Computed values

At the r2SCAN level, MoPbO4 [I41/amd, #141] shows an elastic constant C13 of 50.19 GPa, an elastic constant C33 of 145.3 GPa, an elastic constant C44 of 15.69 GPa, a Poisson's ratio (Hill average) of 0.385, a longitudinal speed of sound in a polycrystal of 3.973 km/s and a transverse speed of sound in a polycrystal of 1.721 km/s. Measurements on MoPbO4 (I41/a) find a Poisson's ratio of 0.35, a longitudinal speed of sound of 3.66 km/s and a transverse speed of sound of 1.876 km/s (298 K, Hill average from single-crystal elastic constants, ultrasonic pulse).